Simulation summary

| Formula | Space group | Functional | Result |
|---|---|---|---|
| BMgRu | Cmcm | r2SCAN meta-GGA | modulus of the ruthenium nuclear quadrupole coupling e²Qq/h 51.9 MHz; highest NQR transition frequency for Ru 15.6 MHz; Vzz(B) 1.12 ×10²¹ V/m²; (Vxx − Vyy)/Vzz at the B site 0.18; modulus of the boron nuclear quadrupole coupling e²Qq/h 1.10 MHz; highest NQR transition frequency for B 0.555 MHz |
| CdClF | R-3m | r2SCAN meta-GGA | r2SCAN band gap without spin-orbit coupling 3.69 eV |
| Eu3O6Re | P2_1/c | r2SCAN meta-GGA | enthalpy of formation -2.78 eV per atom |
| CuLi2Sb | F-43m | r2SCAN meta-GGA | electron density-of-states effective mass 1.1 m_e; electron effective density of states (Nc) at 300 K 2.9e+19 per cm³; energy of the next conduction band above the lowest one 0.55 eV; mh* 0.21 m_e; density-of-states mass md* for holes 1.0 m_e; VB effective density of states at 300 K 2.5e+19 per cm³ |
| Br6CaPuTl | P-31c | r2SCAN+rVV10 shifted to the HSE06 gap | RI at 589 nm (polarization ⊥ c) 1.81; RI at 589 nm (along c) 1.79 |
| Pb2SnCl6 | P42/mnm | r2SCAN+rVV10 shifted to the HSE06 gap | RI at 589 nm (polarization ⊥ c) 2.14; RI at 589 nm (along c) 2.13 |
| Cl6Cs2CuYb | Fm-3m | r2SCAN+rVV10 | enthalpy of formation -2.13 eV per atom |
| Ti2PdAu | P4/mmm | r2SCAN meta-GGA | interband ε2 at 0.5 eV 98; interband ε2 at 0.75 eV 49; interband ε2 at 1 eV 35; interband ε2 at 1.25 eV 25; interband ε2 at 1.5 eV 18; interband ε2 at 2 eV 14 |